Y2GeMoO8 (space group #82); r2SCAN+D3(BJ); conduction-band effective mass 2.80 m_0
ScGaCO (space group P63mc); MS0; conduction-band effective mass 0.81 m_0